Q: What does hybrid DFT (HSE06) give for Rh on the Nb site in cubic perovskite NbBaO₃ (sublattice concentration 1/7)?
A: The ΔE_sub is 4.11 eV.